DFT results

Within PBEsol, Ag5SnP2Se8 (P1) (middle pair) is found to have a shortest Sn···Sn pair distance d_min of 4.029 Å.